Calculated properties

We ran PBEsol on rhombohedral N<sub>3</sub>Na (initial symmetry R-3m) and found that its calculated smallest direct gap is 4.426 eV.

We ran HSE06 on CsN<sub>2</sub>V (Fd-3m, No. 227) and found that its calculated smallest direct gap is 1.313 eV.

When P<sub>4</sub>Sr<sub>3</sub>Zn<sub>2</sub> (C2/m, No. 12) (using the Ba<sub>3</sub>Zn<sub>2</sub>P<sub>4</sub> cell parameters) is calculated with B3LYP, the calculated smallest direct gap is 1.018 eV.

When Ag<sub>2</sub>AlGaSe<sub>2</sub>Te<sub>2</sub> (C2, No. 5) is calculated with B3PW91, the calculated smallest direct gap is 1.964 eV.